Calculated properties

Calculations on Al3NiRu2 [P-3m1] with HSE06 yield a volume of 12.6 Å³ per atom. Calculations on Hf4N3O [Cmmm] with HSE03+SOC yield a D(E) averaged from about 0.2 eV below to about 0.2 eV above E_F of 0.297 states/eV per atom.